Calculated properties

transition-state theory on rev-vdW-DF2//r2SCAN+rVV10 predicts that the reaction RuCpEt(CO)2 → Ru(C5H5)Et(CO)* + CO (RuCpEt(CO)2 = dicarbonyl(cyclopentadienyl)(ethyl)ruthenium) at a full inhibitor layer of (dimethylamino)trimethylsilane (bound by SiMe3(NMe2) + H* → SiC3H9* + C2H7N; 2.8 per nm²) on amorphous SiO2 with 4.1×10¹⁴ OH/cm² (1.45 nm² surface unit cell, gas-phase pressure of 10 Pa) (remark: not checked against measurements; from a constrained structure, not a true saddle; one patch of a glass that a learned potential made; the final products' energy is unknown; the slab has a lower form; with estimated vibrations) has a log10 of the net rate per site in s⁻¹ at 150 °C, for this reaction in the absence of competing ones of -53.1, a log10 of the net rate per site in s⁻¹ at 250 °C, for this reaction in the absence of competing ones of -43.1 and a log10 of the net rate per site in s⁻¹ at 350 °C, for this reaction in the absence of competing ones of -36.3.